{"formula": "polar orthorhombic ZrO₂ (space group 29) with cation-site La at 6.25% and compensating O vacancies on 1.56% of the O sublattice", "case": "(001) film at 0% biaxial strain, one quasi-random Zr30La2O63 cell, lowest unconstrained path found for polarization reversal in 32 formula units", "xc": "r²SCAN+rVV10", "volume per cation site (at the transition state) [Å³]": 34.59, "calculated band gap (at the transition state) [eV]": 4.27}
{"formula": "beryllium- and germanium-codoped wurtzite AlN, with 12.5% and 12.5% of cation sites occupied, respectively", "case": "stress-free, one quasi-random Al36Be6Ge6N48 cell, lowest unconstrained path found for polarization reversal in 48 formula units", "xc": "r²SCAN+rVV10", "volume per cation site (at the transition state) [Å³]": 20.66, "c/a ratio (at the transition state)": 1.621, "calculated band gap (at the transition state) [eV]": 3.22}
{"formula": "calcium- and zirconium-codoped wurtzite GaN, with 16.7% and 16.7% of cation sites occupied, respectively", "case": "(0001) film at -2% biaxial strain, one quasi-random Ga32Ca8Zr8N48 cell, lowest unconstrained path found for polarization reversal in 48 formula units", "xc": "r²SCAN+rVV10", "volume per cation site (at the transition state) [Å³]": 25.77, "c/a ratio (at the transition state)": 1.674, "calculated band gap (at the transition state) [eV]": 1.81}
{"formula": "polar orthorhombic Hf₀.₅Zr₀.₅O₂ (space group 29) with cation-site Er at 6.25% and compensating O vacancies on 1.56% of the O sublattice", "case": "(111) film at +2% biaxial strain, one quasi-random Hf15Zr15Er2O63 cell, uniform polarization reversal with the polar and spacer layers swapping roles", "xc": "r²SCAN+rVV10", "remark": "4f levels left out", "volume per cation site (at the transition state) [Å³]": 34.32, "calculated band gap (at the transition state) [eV]": 4.06}
{"formula": "polar o-ZrO₂ with 12.5% of the cations replaced by Ti", "case": "(111) film at 0% biaxial strain, one quasi-random Zr28Ti4O64 cell, lowest unconstrained path found for polarization reversal in 32 formula units", "xc": "r²SCAN+rVV10", "volume per cation site (at the transition state) [Å³]": 33.65, "calculated band gap (at the transition state) [eV]": 3.70}
{"formula": "polar orthorhombic Hf₀.₅Zr₀.₅O₂ (space group 29) with cation-site Mg at 6.25% and compensating O vacancies on 3.12% of the O sublattice", "case": "(111) film at 0% biaxial strain, one quasi-random Hf15Zr15Mg2O62 cell, uniform polarization reversal through the tetragonal structure", "xc": "r²SCAN+rVV10", "remark": "the tetragonal structure is distorted", "volume per cation site (at the transition state) [Å³]": 33.28, "calculated band gap (at the transition state) [eV]": 4.52}
{"formula": "polar orthorhombic ZrO₂ (space group Pca2_1) with 3.12% of the cations replaced by Mg and 6.25% by Ta", "case": "stress-free, one quasi-random Zr29Ta2MgO64 cell, uniform polarization reversal through the tetragonal structure", "xc": "r²SCAN+rVV10", "volume per cation site (at the transition state) [Å³]": 33.76, "calculated band gap (at the transition state) [eV]": 4.35}
{"formula": "antipolar Pbca-Hf₀.₅Zr₀.₅O₂ with 3.12% of the host cations replaced by strontium and 1.56% of the oxygen sites left vacant to compensate", "case": "clamped to the polar phase's (001) plane at 0% biaxial strain, in its own lowest orientation, one quasi-random Zr16Hf15SrO63 cell", "xc": "r²SCAN+rVV10", "volume per cation site [Å³]": 33.74, "mean in-plane stress (positive if tensile) [GPa]": 1.4}
{"formula": "layered hexagonal (held flat) AlN with Zn on 16.7% of the cation sites and Ge on 16.7% of the cation sites", "case": "stress-free, one quasi-random Al32Zn8Ge8N48 cell", "xc": "r²SCAN+rVV10", "volume per cation site [Å³]": 20.33, "c/a ratio": 1.303}
{"formula": "polar orthorhombic (Pca21) Hf0.75Zr0.25O2 with Ca on 3.12% of the cation sites and compensating vacancies on 1.56% of the O sites", "case": "stress-free, one quasi-random Hf23Zr8CaO63 cell", "xc": "r²SCAN+rVV10", "volume per cation site [Å³]": 33.47, "mean polar displacement of the anions from their fluorite sites [Å]": 0.276}
{"formula": "antipolar orthorhombic (Pbca) HfO2 with La on 6.25% of the cation sites and compensating vacancies on 1.56% of the O sites", "case": "clamped to the polar phase's (001) plane at -3% biaxial strain, in its own lowest orientation, one quasi-random Hf30La2O63 cell", "xc": "r²SCAN+rVV10", "volume per cation site [Å³]": 33.09, "mean in-plane stress (positive if tensile) [GPa]": -4.1}
{"formula": "polar orthorhombic ZrO₂ (space group Pca2_1) with 9.38% of the cations replaced by Y and 9.38% by V", "case": "stress-free, one quasi-random Zr26Y3V3O64 cell, uniform polarization reversal with oxygen crossing the cation planes, through Pbcm", "xc": "r²SCAN+rVV10", "remark": "the polar phase is strongly distorted", "volume per cation site (at the transition state) [Å³]": 33.06, "calculated band gap (at the transition state) [eV]": 2.13}
{"formula": "zinc blende GaN with Be on 12.5% of the cation sites and Ge on 12.5% of the cation sites", "case": "stress-free, one quasi-random Ga36Be6Ge6N48 cell", "xc": "r²SCAN+rVV10", "volume per cation site [Å³]": 21.59}
{"formula": "vacancy-compensated layered hexagonal AlN (buckling fixed at zero, 18.8 cation% Mg, 6.25% of N sites vacant)", "case": "stress-free, one quasi-random Al39Mg9N45 cell", "xc": "r²SCAN+rVV10", "volume per cation site [Å³]": 20.29, "c/a ratio": 1.243}
{"formula": "polar orthorhombic (Pca21) ZrO2 with Sr on 3.12% of the cation sites, compensating vacancies on 1.56% of the O sites and uncompensated vacancies on 3.12% of the O sites", "case": "stress-free, one quasi-random Zr31SrO61 cell, uniform polarization reversal through the tetragonal structure", "xc": "r²SCAN+rVV10", "volume per cation site (at the transition state) [Å³]": 34.12, "calculated band gap (at the transition state) [eV]": 1.42}
{"formula": "antipolar Pbca HfO₂ co-doped with 3.12% La on the cation sublattice and 1.56% H on the anion sublattice", "case": "stress-free, one quasi-random Hf31LaO63H cell", "xc": "r²SCAN+rVV10", "volume per cation site [Å³]": 33.18}
{"formula": "zinc- and germanium-codoped wurtzite GaN, with 16.7% and 16.7% of cation sites occupied, respectively", "case": "stress-free, one quasi-random Ga32Zn8Ge8N48 cell, uniform polarization reversal through the layered hexagonal structure", "xc": "r²SCAN+rVV10", "volume per cation site (at the transition state) [Å³]": 22.24, "c/a ratio (at the transition state)": 1.421, "calculated band gap (at the transition state) [eV]": 1.09}
{"formula": "polar orthorhombic (Pca21) ZrO₂ with Gd on 12.5% of the cation sites and F on 6.25% of the anion sites", "case": "stress-free, one quasi-random Zr28Gd4O60F4 cell, uniform polarization reversal through the tetragonal structure", "xc": "r²SCAN+rVV10", "remark": "the tetragonal structure is distorted; 4f levels left out", "volume per cation site (at the transition state) [Å³]": 34.99, "calculated band gap (at the transition state) [eV]": 4.46}
{"formula": "polar orthorhombic (Pca21) ZrO2 with Nd on 6.25% of the cation sites and compensating vacancies on 1.56% of the O sites", "case": "(001) film at -2% biaxial strain, one quasi-random Zr30Nd2O63 cell, uniform polarization reversal with the polar and spacer layers swapping roles", "xc": "r²SCAN+rVV10", "remark": "4f levels left out", "volume per cation site (at the transition state) [Å³]": 33.56, "calculated band gap (at the transition state) [eV]": 3.90}
{"formula": "nonpolar orthorhombic Pbcn polymorph of HfO₂ at cation fractions of 3.12% Ca and 3.12% Mo", "case": "stress-free, one quasi-random Hf30CaMoO64 cell", "xc": "r²SCAN+rVV10", "volume per cation site [Å³]": 36.50}
{"formula": "polar orthorhombic ZrO₂ (space group Pca2_1) with 6.25% of the cations replaced by Al and 6.25% by Ta", "case": "(001) film at -2% biaxial strain, one quasi-random Zr28Al2Ta2O64 cell, lowest unconstrained path found for polarization reversal in 32 formula units", "xc": "r²SCAN+rVV10", "volume per cation site (at the transition state) [Å³]": 32.59, "calculated band gap (at the transition state) [eV]": 4.11}
{"formula": "polar o-HfO₂ with 12.5% of the cations replaced by Ti", "case": "(001) film at 0% biaxial strain, one quasi-random Hf28Ti4O64 cell, lowest unconstrained path found for polarization reversal in 32 formula units", "xc": "r²SCAN+rVV10", "volume per cation site (at the transition state) [Å³]": 32.60, "calculated band gap (at the transition state) [eV]": 3.34}
{"formula": "polar o-Hf₀.₅Zr₀.₅O₂ with 6.25% of the cations replaced by Sn", "case": "(111) film at 0% biaxial strain, one quasi-random Hf15Zr15Sn2O64 cell, uniform polarization reversal with the polar and spacer layers swapping roles", "xc": "r²SCAN+rVV10", "remark": "another path to the same state is lower", "volume per cation site (at the transition state) [Å³]": 35.07, "calculated band gap (at the transition state) [eV]": 4.68}
{"formula": "zinc blende Al₀.₆₇Sc₀.₃₃N with As on 2.08% of the anion sites", "case": "stress-free, one quasi-random Al32Sc16N47As cell", "xc": "r²SCAN+rVV10", "volume per cation site [Å³]": 23.63}